Crystal; Space group; System; Functional; Remark; Result
Ca2Pt7CuP3; I-4m2, #119; -; AM05; -; density of states within about 0.4 eV of the Fermi level 0.448 states/eV per atom
La2CoAg; P21/m, #11; -; LDA; -; density of states within about 0.2 eV of the Fermi level 0.708 states/eV per atom
Zr4Co3RuSi4; P-1, #2; -; SevenNet-l3i5 (machine-learned potential); -; bulk modulus 182 GPa
Rh4NiSi2(0001) surface; R-3m, #166; d_slab = 13.1 Å; HSE; doubtful: it includes the strain energy of another functional's geometry; surface energy 1.13 J/m2
VMoAs4(010) surface; Cm, #8; d_slab = 9.8 Å; r²SCAN+SOC; -; work function 4.66 eV
Hf3TiMo4N4; I4mm; -; GGA-PBEsol; -; volume 12.6 Å³/atom
CaThBr6; Pmma, #51; 2D slab, 2L; HSE06+D3(BJ); doubtful: the cell may not be fully relaxed; ionization energy 7.23 eV
Pt2IBr2Cl3; Cc; -; GGA-PBEsol; -; mean electron effective mass 0.55 m_e
LiMnAsO5; P-1, #2; neutral Li vacancy, 32-atom supercell; mBEEF; doubtful; largest spin moment on one atom 2.687 μB
NbWMo2; Immm, #71; -; r²SCAN+SOC; -; "density of states within about 0.2 eV of the Fermi level 0.423 states/eV per atom; mean Fermi velocity 7.620 10⁵ m/s"
Na2CdSiSe4(100) surface; I-4, #82; d_slab = 10.0 Å; GGA-PBEsol; -; ionization energy 5.46 eV
Pd5Au4Bi; P4/mmm; -; WC; -; density of states within about 0.2 eV of the Fermi level 0.429 states/eV per atom
Sn3Si13; Pm; -; HSE; -; "calculated widest gap near the Fermi level 0.475 eV; calculated gap between filled and empty levels 0.475 eV"
CoNi2Pt2Pd; I-4m2, #119; -; r²SCAN; -; formation energy -0.07 eV/atom
Pd3Te2; Cmcm, #63; -; OFR2; doubtful: it includes the strain energy of another functional's geometry; formation energy -0.33 eV/atom
Mg3ZnCd2S4Se2; P1, #1; -; GGA-PBEsol; -; volume 23.7 Å³/atom